| Crystal | System | Theory | Remark | Result |
|---|---|---|---|---|
| CH3NCH2 adsorbed on Al/Ni-terminated NiAl(110) | - | RPBE//rev-vdW-DF2 | the same calculation in rev-vdW-DF2 missed its lab check | adsorption energy (negative if bound) -0.16 eV; formation energy (against CH4(g), NH3(g) and H2(g)) 3.16 eV |
| C14 Laves phase Na<sub>2</sub>Ba | r2SCAN-relaxed structure | r2SCAN with spin–orbit coupling | a lower, magnetic state may exist | ballistic conductance per area (across the (0001) plane) 0.138 ×10¹⁵ S/m²; ballistic conductance per area (across the (10-10) plane) 0.205 ×10¹⁵ S/m²; ballistic conductance per area (across the (11-20) plane) 0.211 ×10¹⁵ S/m²; ballistic conductance per area (across the (10-11) plane) 0.202 ×10¹⁵ S/m² |
| fragmentation of adsorbed Mo(CO)6 into Mo(CO)5 and CO adspecies on Si-terminated Mo3Si(110) | - | rev-vdW-DF2 | this method puts whole depositions too far uphill; a bond is so stretched that an adsorbate may be little more than its pieces | reaction energy (each species adsorbed separately) -2.21 eV |
| aqueous cleavage of the Si-Si bond of SiH2(OH)-SiH2BH3⁻ (a cluster model of boron-doped silicon) by water | microsolvated by 3 additional waters, in pure water, direct adduct-free channel | ωB97M-V/SMD//B3LYP-D4 | this method missed its lab check | Gibbs energy barrier at 25 °C (largest rise from the reactants or any minimum reached first) 176.7 kJ/mol; log10 of the Eyring rate per bond in s⁻¹ (25 °C, in pure water) -18.2 |